An O atom (neighbours Ga at 1.82 Å (which has 4 O), Ga at 1.93 Å (5 O), In at 2.19 Å (5 O), Zn at 2.31 Å (5 O); 2.58 Å from the defect) at an O vacancy (charge +2; the missing O was bonded to 2 In, 1 Ga and 1 Zn; nearest metals In at 2.3 Å, Zn at 2.3 Å, In at 2.9 Å, Ga at 2.9 Å and Ga at 3.4 Å) in amorphous multicomponent oxide with In, Ga and Zn cations in a mole ratio of 2:3:1 was studied in r2SCAN with a full core hole (remark: such values missed their lab check; a learned potential made the glass), where its O K-edge onset energy relative to that of the same atom in the defect-free cell equals -0.01 eV and its change in oxygen K-edge X-ray absorption centroid energy from that of the same atom without the defect equals 0.12 eV.
An O atom (of a hydroxyl; neighbours In at 2.09 Å (which has 5 O), In at 2.28 Å (6 O), In at 2.41 Å (6 O); H at 0.972 Å; 0.97 Å from the defect) at interstitial H (charge +1; as a hydroxyl; nearest metals In at 2.5 Å, In at 2.5 Å, In at 2.8 Å, In at 3.0 Å and In at 3.3 Å) in amorphous multicomponent oxide with In, Ga and Zn cations in a mole ratio of 4:1:1 was studied in LAK with a full core hole on r2SCAN geometries (remark: such values missed their lab check; a learned potential made the glass), where its O K-edge onset energy relative to that of the same atom in the defect-free cell equals 2.29 eV and its change in oxygen K-edge X-ray absorption centroid energy from that of the same atom without the defect equals 0.80 eV.
Within LAK with a full core hole on r2SCAN geometries, the O atom (of those within 4 Å) whose 1s level changes most at an O vacancy (charge +2) in non-crystalline In-Ga oxide of metal composition In:Ga = 2:1 (remark: such values missed their lab check; a learned potential made the glass; some sites aren't minima in HSE06; some sites include a lasting rearrangement of the glass) is found to have a mean O K-edge threshold shift with respect to the defect-free structure at the same site, 5 sites bonded to 3 In of -0.41 eV, an average defect-induced shift in the oxygen K-edge absorption onset over the 6 sites with 3 In and 1 Ga bonded neighbours, each referenced to the same atom without the defect of 0.04 eV, an average defect-induced shift in the oxygen K-edge absorption onset over the 4 sites with 1 In and 2 Ga bonded neighbours, each referenced to the same atom without the defect of 0.13 eV, a change in centroid energy of an atom's O K-edge absorption on introducing the defect, average of 35 sites of -0.14 eV, an O K-edge absorption centroid shift relative to the same atom without the defect, minimum over 35 sites of -0.96 eV and a ΔE_centroid (O K-edge XAS, same atom with defect minus without, max over 35 sites) of 0.40 eV.
Within r2SCAN with half a core hole, an O atom (of a hydroxyl; neighbours Ga at 1.94 Å (which has 4 O), Zn at 2.19 Å (4 O), Zn at 2.21 Å (4 O); H at 0.989 Å; 0.99 Å from the defect) at interstitial H (charge +1; as a hydroxyl; nearest metals Ga at 2.4 Å, Ga at 2.6 Å, Zn at 2.7 Å, Zn at 2.9 Å and In at 3.2 Å) in underdense amorphous InGaZnO₄ of density 4.75 g/cm³ (remark: such values missed their lab check; a learned potential made the glass) is found to have an O K-edge onset energy relative to that of the same atom in the defect-free cell of 2.20 eV and a change in oxygen K-edge X-ray absorption centroid energy from that of the same atom without the defect of 1.17 eV.
An O atom (neighbours Ga at 1.84 Å (which has 5 O), Ga at 1.86 Å (4 O), Ga at 1.96 Å (3 O); 2.85 Å from the defect) at an O vacancy (charge 0; the missing O was bonded to 3 Ga; nearest metals Ga at 1.5 Å, Ga at 1.9 Å, Ga at 2.2 Å, Ga at 3.1 Å and Zn at 3.4 Å) in amorphous Ga-Zn oxide (Ga:Zn = 2:1) was studied in r2SCAN with half a core hole (remark: such values missed their lab check; a learned potential made the glass; includes a lasting rearrangement of the glass), where its O K-edge onset energy relative to that of the same atom in the defect-free cell equals -0.72 eV and its change in oxygen K-edge X-ray absorption centroid energy from that of the same atom without the defect equals -0.17 eV.
An O atom (neighbours Zn at 1.85 Å (which has 3 O), Ga at 1.87 Å (4 O), Ga at 1.91 Å (4 O); 1.99 Å from the defect) at an O vacancy (charge +2; the missing O was bonded to 1 Ga and 2 Zn; nearest metals Zn at 1.8 Å, Ga at 1.9 Å, Zn at 2.2 Å, Ga at 3.1 Å and Zn at 3.4 Å) in non-crystalline Ga-Zn oxide of metal composition Ga:Zn = 1:2 was studied in r2SCAN with half a core hole (remark: such values missed their lab check; a learned potential made the glass; includes a lasting rearrangement of the glass), where its O K-edge onset energy relative to that of the same atom in the defect-free cell equals 0.17 eV and its change in oxygen K-edge X-ray absorption centroid energy from that of the same atom without the defect equals 0.05 eV.
An O atom (neighbours Ga at 1.81 Å (which has 4 O), Zn at 1.88 Å (4 O), In at 2.15 Å (5 O); 3.6 Å from the defect) at an O vacancy (charge 0; the missing O was bonded to 2 In and 1 Ga; nearest metals In at 1.7 Å, Ga at 1.8 Å, In at 2.6 Å, Zn at 3.7 Å and Ga at 3.8 Å) in amorphous multicomponent oxide with In, Ga and Zn cations in a mole ratio of 10:1:1 was studied in r2SCAN with half a core hole (remark: such values missed their lab check; a learned potential made the glass), where its O K-edge onset energy relative to that of the same atom in the defect-free cell equals 0.32 eV and its change in oxygen K-edge X-ray absorption centroid energy from that of the same atom without the defect equals 0.20 eV.
Within r2SCAN with half a core hole, an O atom (neighbours Ga at 1.85 Å (which has 4 O), Ga at 1.88 Å (4 O), Ga at 1.89 Å (5 O); 3.83 Å from the defect) at an O vacancy (charge +2; the missing O was bonded to 1 In and 2 Ga; nearest metals Ga at 2.1 Å, In at 2.1 Å, Ga at 2.6 Å, Ga at 3.0 Å and In at 3.5 Å) in amorphous multicomponent oxide with In, Ga and Zn cations in a mole ratio of 1:4:1 (remark: such values missed their lab check; a learned potential made the glass) is found to have an O K-edge onset energy relative to that of the same atom in the defect-free cell of 0.38 eV and a change in oxygen K-edge X-ray absorption centroid energy from that of the same atom without the defect of -0.27 eV.